DFT results

SCAN predicts that tetragonal AlSi2 in P4/mmm has a computed band gap of 0.00 eV.